DFT results

At the HISS+SOC level, the (11-20) surface of Pb3SnS3Se (R3m) (8.4 Å film) shows an electron affinity of 3.53 eV.